Crystal & Space group & Case & Functional & Volume [Å³ per atom] \\
\hline
ReNF & Pca2_1 & NM calculation & r²SCAN & 11 \\
Sr2Fe3O6Cl & P21 & - & r²SCAN & 19 \\
OsCsCl6 & R-3 & - & r2SCAN+rVV10 & 27 \\
CsNO2 & P3_121 & - & r2SCAN+rVV10 & 20 \\